First-principles data

LAK on r2SCAN geometries run on amorphous InGaZnO4 of low density (5.53 g/cm³), Ga atom (bonded to 4 O; 2.90 Å from the defect) at an O vacancy (charge 0; the missing O was bonded to 2 In and 1 Ga; nearest metals In at 1.5 Å, In at 2.0 Å, Ga at 2.9 Å, Ga at 3.2 Å and In at 3.2 Å) (remark: such values missed their lab check; a learned potential made the glass) finished: nuclear quadrupole coupling constant C_Q of ⁷¹Ga = 14.4 MHz